Zn5Hg2Se7 (R3m)
functional: PBEsol
E_f: -0.51 eV/atom

Sc4ZnAuAg6 (I4mm)
functional: r²SCAN+rVV10+SOC
E_f: -0.39 eV/atom

Zn3HgSSe3 (Pm)
functional: r2SCAN
E_f: -0.68 eV/atom

SrZnSi (Pnma)
functional: MACE-MPA-0 (machine-learned potential)
E_f: -0.38 eV/atom

BaPt3Cu2 (P6/mmm)
functional: LDA
E_f: -0.50 eV/atom

NaBiS2 (R3m)
functional: TM
E_f: -0.82 eV/atom

ScSiGe (Cmcm)
functional: PET-OMat-S (machine-learned potential)
E_f: -0.43 eV/atom

LuNiSi2 (Cmcm)
functional: r2SCAN
E_f: -0.64 eV/atom

Hf3Mn4Al (R-3m)
functional: r2SCAN
E_f: -0.09 eV/atom

CrFeB4 (P6/mmm)
functional: HSE06
remark: doubtful: it relaxed to a cell whose proportions differ from the given one's by over 8%
E_f: -0.15 eV/atom

copper aluminum disulfide (P4_2/m)
functional: r²SCAN+D3(BJ)
E_f: -0.83 eV/atom

FePdAs (P4/nmm)
functional: revTPSS
remark: doubtful: it includes the strain energy of another functional's geometry
E_f: -0.18 eV/atom

La2Pd6In (P-3m1)
functional: HSE06
E_f: -0.93 eV/atom

MgHfPd2 (Fm-3m)
functional: RPA@r²SCAN
E_f: -0.70 eV/atom

SrNiPdSn2 (P4/nmm)
functional: PBEsol
E_f: -0.59 eV/atom

Lu8AsPS4 (Amm2)
functional: MS-B86bl
remark: doubtful: it includes the strain energy of another functional's geometry
E_f: -1.40 eV/atom

PdNi5B2 (Immm)
functional: r2SCAN
E_f: -0.15 eV/atom

Ni4CoAl5 (P4/mmm)
functional: r²SCAN+rVV10
E_f: -0.64 eV/atom

In3GaAs2Sb2 (P3m1)
functional: PBEsol
E_f: -0.09 eV/atom

Zn2SiS4 (I-42d)
functional: LDA
remark: doubtful: it includes the strain energy of another functional's geometry
E_f: -0.72 eV/atom

CoAl8 (I4/mmm)
functional: PET-OMat-S (machine-learned potential)
E_f: -0.09 eV/atom

Ti2MnPt2CuMg2 (P-4m2)
functional: MACE-MPA-0 (machine-learned potential)
E_f: -0.49 eV/atom

Ta2Mo3 (I4/mmm)
functional: HSE06
E_f: -0.21 eV/atom

LiVC2O6 (R-3)
functional: PBEsol
E_f: -1.80 eV/atom

TaWSi2C4 (P3m1)
functional: r2SCAN
E_f: 0.03 eV/atom

MgIrSn2 (Cmcm)
functional: LDA
remark: doubtful: it includes the strain energy of another functional's geometry
E_f: -0.36 eV/atom

CrB-type zirconium monosilicide
functional: r2SCAN
E_f: -0.99 eV/atom
observed: ZrSi (orthorhombic): formation enthalpy = -35.4 kcal/mol

Ga4B3As7 (R3)
functional: HSE06
E_f: -0.19 eV/atom

InBiS2 (P2/c)
functional: r2SCAN
remark: doubtful: it includes the strain energy of another functional's geometry
E_f: -0.53 eV/atom

CoIn2Ni2 (I4mm)
functional: r2SCAN
remark: doubtful: it includes the strain energy of another functional's geometry
E_f: 0.02 eV/atom

Ba4Ni (Pm-3m)
functional: MS-B86bl
E_f: 0.07 eV/atom

Ga2AlN2As (Imm2)
functional: PBEsol
E_f: -0.41 eV/atom